Simulation summary

Q: What does r2SCAN ΔSCF on r2SCAN+rVV10 geometries give for a surface Ti atom (bonded to 5 N, and to O of the adsorbate; 0.3 Å above the adsorbate-free surface's top heavy atom) beside intact adsorbed MoOCl4 on bare (100) face of TiN (coverage 0.86 × 10¹⁴ cm⁻²) (remark: its lab check passed, but had no case like this; partly dissociated, with a bond stretched by over 18%; may be in another magnetic state; may include a change of magnetic state)?
A: The binding energy offset of the titanium 2p3/2 photoemission peak from the substrate's own peak is -0.08 eV and the Ti 2p3/2 final-state shift vs. the substrate line is -0.38 eV.

Task: estimate the r2SCAN ΔSCF on r2SCAN+rVV10 geometries result for a surface Ti atom (bonded to 8 Si, and to N of the adsorbate; 0.1 Å below the adsorbate-free surface's top heavy atom) beside intact adsorbed NH on bare C54-TiSi2(001) (coverage 0.64 per nm²) (remark: its lab check passed, but had no case like this; the thin slab distorts; the surface is metastable, as it has a lower form).
Answer: binding energy offset of the titanium 2p3/2 photoemission peak from the substrate's own peak 0.45 eV, Ti 2p3/2 initial-state shift vs. the substrate line 0.84 eV and Ti 2p3/2 final-state shift vs. the substrate line -0.39 eV

Task: estimate the PBEsol ΔSCF on r2SCAN+rVV10 geometries result for a Ti atom (in Cl3Ti; bonded to 3 Cl, and to 2 O of the surface) of the adsorbed product of the step O-H* + TiCl4 → O-TiCl3* + HCl on TiO2(001) (anatase, hydroxylated, terminal OH at 4.7 nm⁻²) (coverage 0.78 × 10¹⁴ cm⁻²) (remark: not checked against measurements; the real surface's full reconstruction is left out; the product may have lower forms; less sure for a transition metal in a compound).
Answer: ΔBE(Ti 2p3/2) vs. gas-phase TiCl4 (reference Ti bonded to 4 Cl) -1.90 eV